DFT results

ωB97X-D3(BJ) predicts that gaseous TiCl2I2 has a dipole moment of 0.63 D.
rev-vdW-DF2 on r2SCAN+rVV10 geometries predicts that the reaction Si-O + CH3OH → Si-OCH3 + H-O of one molecule with one Si-O bond in amorphous silicon oxycarbide with 9% C and no H (modelled as Si42C10O64) (at one 1.67 Å bond picked for a low transition state, with the attacked Si bonded to 4 O, and the leaving O to 2 Si at an angle of 158° to the bond) (remark: barely checked against measurements; the glass is a bond-switching model; other bonds change too; probably about 0.2 eV too low, to judge by coupled cluster on molecules; includes the molecule's move from another atom, where it may react more easily) has an activation barrier (from the molecule's lowest state beside the bond) of 0.71 eV.
rev-vdW-DF2 on r2SCAN+rVV10 geometries gives the reaction Al-N + H2 → Al-H + H-N of one molecule with one Al-N bond in amorphous phase of Al3O3N (at one 1.97 Å bond picked as typical, with the attacked Al bonded to 3 O and 2 N, and the leaving N to 4 Al at angles of 88°, 98° and 124° to the bond) (remark: barely checked against measurements; a learned potential made the glass; other bonds change too; probably about 0.2 eV too low, to judge by coupled cluster on molecules; the search is unsure in glasses with a metal) a transition-state energy (relative to the free gas and the empty glass) of 2.62 eV and an activation barrier (from the molecule's lowest state beside the bond) of 1.68 eV.
ωB97M-V/SMD//B3LYP-D4 gives HF attack on SiH2(OH)-H with Si–H cleavage in water (3 further explicit waters, etchant at 1 mol/L, associative path) (remark: this method missed its lab check) a Gibbs energy barrier at 25 °C (largest rise from the reactants or any minimum reached first) of 64.2 kJ/mol, a log10 of the Eyring rate per bond in s⁻¹ (25 °C, 1 mol/L of etchant) of 1.5 and a log10 of the second-order Eyring rate constant per bond in L mol⁻¹ s⁻¹ (25 °C, dilute limit) of 1.5.
RPBE on r2SCAN+rVV10 geometries gives free-standing monolayer 1T-PtSe2 with one Pt vacancy and one adsorbed Ca atom (remark: not checked against measurements; the atom pulls one of the sheet's from its place; leaving the opening costs more) a barrier to pass through the sheet from where it lands (from above) of 1.75 eV and a barrier to pass through the sheet from where it lands (from below) of 1.41 eV.
HSE06 on r2SCAN+rVV10 geometries predicts that rock salt AlN with Be on 25% of the cation sites and Ti on 25% of the cation sites (stress-free, one quasi-random Al24Be12Ti12N48 cell) (remark: the same calculation in r2SCAN+rVV10 missed its lab check) has an energy relative to the wurtzite phase of 202.0 meV per formula unit.
LAK on r2SCAN geometries predicts that an O atom (bonded to 1 In and 3 Zn; 3.88 Å from the defect) at an O vacancy (charge 0; the missing O was bonded to 3 In and 1 Zn; nearest metals In at 1.8 Å, In at 2.0 Å, Zn at 2.5 Å, In at 2.7 Å and In at 3.5 Å) in amorphous indium zinc oxide with an atomic In:Zn ratio of 1:3 (remark: such values missed their lab check; a learned potential made the glass; it may ionize in a larger cell) has a quadrupole coupling C_Q of ¹⁷O of 2.15 MHz.
r2SCAN on HSE06 geometries predicts that Ga on Hf's site next to W on Hf's site in HfZrO4 (space group Pc) (polar orthorhombic phase, Hf and Zr in alternate (001) planes, charge -1, spin 1, about C1 symmetry, nucleus: O with 1 W at 1.99 Å and 2 Zr at 2.03 to 2.14 Å, 1.99 Å from the atom with the most spin) has a quadrupole coupling eQVzz/h of ¹⁷O of -2.44 MHz and a net spin on the atom (in its Voronoi cell) of 0.070 electrons.
DFT (r2SCAN) predicts that 3C-SiC (F-43m) with Tl on 1.56% of the Si sites (7.6×10²⁰ cm⁻³) (periodic array of neutral dopants, at the undoped r2SCAN lattice, no spin-orbit coupling) (remark: not checked against measurements; its carriers are neither clearly free nor bound) has a shift of the conduction band edge on doping (aligned at the host's cores) of 0.076 eV, a spectral weight kept by the conduction band edge of 96 %, a share of the conduction band edge on Tl of 1.4 % and a spin splitting of the conduction band edge (minority minus majority) of 0.005 eV.
DD-PBE0 on HSE06 geometries predicts that a complex of a gallium self-interstitial and a substitutional nitrogen impurity at the oxygen site in β-Ga2O3 (space group C2/m) (charge +1, spin 1/2, on the O site with 3 Ga at a mean 1.87 Å, about Cs symmetry, nucleus: Ga with 4 O at 1.85 to 2.14 Å and 1 Ga at 2.52 Å, part of the defect, 2.52 Å from the atom with the most spin) (remark: this charge is never the stable one) has a quadrupole coupling eQVzz/h of ⁶⁹Ga of -28.5 MHz and a net spin on the atom (in its Voronoi cell) of 0.212 electrons.
r2SCAN+rVV10 gives S-substitutional In in freestanding ML 1T-SnS2 (remark: the same atoms are lower as another defect; such values missed their lab check) a transition level above valence band (+1/0) of 1.38 eV, a transition level below conduction band (+1/0) of 0.57 eV, a transition level relative to the vacuum level (+1/0) of -5.73 eV, a transition level above valence band (0/-1) of 1.87 eV, a transition level below conduction band (0/-1) of 0.08 eV and a transition level relative to the vacuum level (0/-1) of -5.24 eV.
rev-vdW-DF2 gives an ordered monolayer of the carboxylic acid C11H5F17O2 (R-COOH → RCOO* + ½ H2, R = 1H,1H,2H,2H-perfluorodecyl) on (111) face of bare silver (2.32 molecules per nm², 1 per cell) (remark: this kind of calculation missed its lab check) a monolayer thickness (from the uncoated surface's top atom to the molecules', not counting H) of 10.7 Å.
DFT-PBEsol predicts that Ba:Hf0.5Zr0.5O2 in the antipolar Pbca phase, 3.12 cation% Ba, with compensating V_O on 1.56% of O sites (clamped to the polar phase's (111) plane at -3% biaxial strain, in its own lowest orientation, one quasi-random Zr16Hf15BaO63 cell) (remark: not checked against measurements) has a computed band gap (counting any defect levels) of 3.85 eV.
HSE06 on r2SCAN geometries gives an O atom (bonded to 1 In and 2 Ga; 2.62 Å from the defect) at interstitial H (charge +1; as a hydroxyl; nearest metals Ga at 2.3 Å, In at 2.7 Å, Ga at 3.1 Å, In at 3.3 Å and Ga at 3.3 Å) in amorphous In-Ga oxide (In:Ga = 1:2) (remark: such values missed their lab check; a learned potential made the glass) a quadrupole coupling C_Q of ¹⁷O of 4.94 MHz.
r2SCAN-D4//ωB97X-D3(BJ) gives the protolytic elimination of HCl from RuCl2(CO)3 + N2H4 to form Ru(NH2NH)Cl(CO)3 in the gas phase (remark: the same calculation in ωB97M-V missed its lab check on activation energies) a transition-state enthalpy at 298 K (relative to the separated reactants, singlet path, step 2 of 2) of -55.1 kJ/mol.
DFT-PBEsol predicts that the band of the Si-O stretch of OH bonded to Si (mixed with the bend of OH bonded to Si; motion of the slab's own bonds; the higher in wavenumber of 2 such; one mode per cell) at the reacting site before the step O-SiHCl2* + H2O → O-SiHCl(OH)* + HCl (earlier: SiHCl3 binds at O-H and loses Cl as HCl) on amorphous SiO2 with 4.1 OH per nm² (1.5 nm² cell) (remark: not checked against measurements; one small patch, and a learned potential made the glass; rough, from few k-points) has an infrared intensity (per cell, summed over both in-plane directions) of 39 km/mol.